First-principles data

formula  system  method  min. d(Re–Re), intracluster [angstrom]  minimum distance to surface O atoms [angstrom]  overall charge state of the cluster from Bader charge analysis [e]  total Hirshfeld spin moment of the cluster [μB]  cluster–support adhesion energy, E_adh (gas-phase cluster fixed in the adsorbed geometry as reference, positive for binding) [eV]
supported Re_5 cluster on bare α-Al2O3(0001)  lowest heaped or upright form  r2SCAN+rVV10  2.28  2.10  -0.02  0.8  7.42